Calculated properties

When a neutral Pd vacancy (site 1 of 3) in Zr3Pd5 [P4/mmm] (32-atom cell, Zr-rich) is calculated with DFT-PBEsol, the formation enthalpy is 1.4 eV. When a neutral Cs-on-K antisite defect in trigonal Cd₂KCsP₂ [P-3m1] (vs. pure elements, 24 atoms/cell) is calculated with DFT (r2SCAN), the formation enthalpy is 0.3 eV. We ran DFT-PBEsol on a neutral O interstitial in BaZnO2 [Cmcm] (32-atom cell, from the pure elements) and found that its formation enthalpy is 0.4 eV. When a neutral H interstitial in tetragonal Au₁₄MnMg [P4/mmm] (vs. pure elements, 32 atoms/cell) is calculated with BEEF-vdW (remark: doubtful: it includes the strain energy of another functional's geometry), the formation enthalpy is 1.4 eV. When a neutral vacant C site (next to 2 Nb) in triclinic Nb₂Y₂C₃ [P-1] (vs. pure elements, 35 atoms/cell) is calculated with optB88-vdW (remark: doubtful: it includes the strain energy of another functional's geometry), the formation enthalpy is 1.9 eV. When a neutral vacant Ge site (next to 2 Ge and 2 Si) in orthorhombic SiGe [Imm2] (in the germanium-rich limit, using a cell of 32 atoms) is calculated with SevenNet-0 (machine-learned potential), the formation enthalpy is 1.7 eV. We ran DFT-PBEsol on a neutral La-on-Zn antisite defect in orthorhombic GaZn₂La₃ [Cmmm] (vs. pure elements, 24 atoms/cell) and found that its formation enthalpy is 1.0 eV. We ran optB88-vdW on a neutral Ti-on-Al antisite defect (site 2 of 2) in monoclinic Al₄TaTi₃ [C2/m] (vs. pure elements, 32 atoms/cell) (remark: doubtful: it includes the strain energy of another functional's geometry) and found that its formation enthalpy is 0.8 eV. When a neutral vacant Se site (site 2 of 2) in orthorhombic BiSc₅Se₄ [Immm] (vs. pure elements, 30 atoms/cell) is calculated with DFT (r2SCAN), the formation enthalpy is 4.3 eV. We ran DFT-PBEsol on a neutral In-on-Zn antisite defect in trigonal InZnCa [P31m] (vs. pure elements, 27 atoms/cell) and found that its formation enthalpy is -0.4 eV. When a neutral Sc vacancy in Sc2HfPt9 [P4/mmm] (24-atom cell, from the pure elements) is calculated with DFT-PBEsol, the formation enthalpy is 5.6 eV. When a neutral vacant Cd site (site 2 of 2) in orthorhombic ZnCd₃O₄ [Cmmm] (vs. pure elements, 32 atoms/cell) is calculated with MACE-MPA-0 (machine-learned potential), the formation enthalpy is 2.8 eV. When a neutral vacant Al site (next to 8 Al, 2 Mo and 2 Ta) in orthorhombic Al₉MoNbTa [Fmm2] (vs. pure elements, 36 atoms/cell) is calculated with PET-OMat-S (machine-learned potential), the formation enthalpy is 1.6 eV. We ran DFT (r2SCAN) on a neutral O interstitial in orthorhombic SnMgO₂ [Aem2] (vs. pure elements, 32 atoms/cell) (remark: doubtful: it includes the strain energy of another functional's geometry) and found that its formation enthalpy is -0.8 eV. When a neutral Mg-on-Ni antisite defect in tetragonal NiTiMg [P4/nmm] (vs. pure elements, 24 atoms/cell) is calculated with SCAN+rVV10 (remark: doubtful: it includes the strain energy of another functional's geometry), the formation enthalpy is 1.5 eV. We ran hybrid DFT (HSE06) on a neutral vacant Al site (6-fold site) in monoclinic Al₇Cu₂Sc₃ [C2/m] (vs. pure elements, 36 atoms/cell) (remark: doubtful: it includes the strain energy of another functional's geometry) and found that its formation enthalpy is 1.7 eV.